{"compound": "CaPb₃S₂Se₂", "space_group": "R-3m", "method": "DFT-PBE", "direction-averaged hole mass m_h (harmonic mean) [m₀]": 0.187}